Simulation summary

Q: What does r²SCAN give for tetragonal Cu2 O4 W1 Zn1 (P4/mmm)?
A: The calculated band gap is 0.00 eV.

Q: What does PBE0 give for orthorhombic InS (Pnnm) (-2.25% biaxial strain in the (001) plane)?
A: The calculated band gap is 2.33 eV.
Measurements on unstrained InS (orthorhombic, Pnnm) find a band gap of 1.9 eV.

Task: estimate the LDA (VWN) result for trigonal Cd3 S1 Se1 Te1 (P3m1) ((0001) biaxial strain, ε = -1.5%).
Answer: calculated band gap 0.00 eV

Q: What does HSE06@PBE give for rhombohedral As1 Li2 Nb1 O6 (R3) (-1.5% axial strain in the [0001] direction)?
A: The calculated band gap is 4.81 eV.

Task: estimate the LDA (VWN) result for trigonal Hf1 S2 Se2 V1 (P3̄m1).
Answer: calculated band gap 0.00 eV

Task: estimate the WC result for monoclinic Lu1 O8 Ta2 Y1 (C2) (+2% axial strain in the [010] direction).
Answer: calculated band gap 3.98 eV

Q: What does HSE03 give for orthorhombic Br8 Pd1 Pt1 (Imm2)?
A: The calculated band gap is 0.00 eV.

Q: What does DFT-LDA give for hexagonal Al1 B1 N2 (P6̄m2)?
A: The calculated band gap is 2.38 eV.

Q: What does rev-vdW-DF2 give for AlB3N4 (P-6m2) (at 4 GPa)?
A: The calculated band gap is 1.91 eV.

Q: What does r²SCAN give for monoclinic Hf1 Se2 (P2₁/c)?
A: The calculated band gap is 0.88 eV.
Experimentally, Hf1 Se2 (1T) has a band gap of 1.1 eV (indirect).

Q: What does vdW-DF-C09 give for trigonal Ge2 Sc2 Te5 (P3̄m1) (-1.2% axial strain in the [0001] direction)?
A: The calculated band gap is 0.63 eV.

Q: What does B3PW91 give for K4AgAuSbAs (Cm)?
A: The calculated band gap is 2.00 eV.